{"compound": "Pd7Sn3", "space_group": "C2/m", "method": "r2SCAN", "DOS at EF with SOC [per eV per atom]": 0.45}